DFT results

Compound  Case  Functional  Remark  Quadrupole coupling C_Q of ¹⁷O [MHz]
InGaZnO4 in the amorphous state  O atom (bonded to 1 In, 1 Ga and 1 Zn; to 2 Ga and 1 Zn without the defect; 3.05 Å from the defect) at an O vacancy holding one H (charge -1; as H on metal; the missing O was bonded to 1 In, 2 Ga and 1 Zn; nearest metals Ga at 1.8 Å, Ga at 2.1 Å, In at 2.3 Å, Zn at 2.4 Å and In at 3.7 Å)  HSE06 on r²SCAN geometries  such values missed their lab check; a learned potential made the glass; metals trap two of the electrons, and in HSE06 such forms are almost never as stable as charge +1  -4.98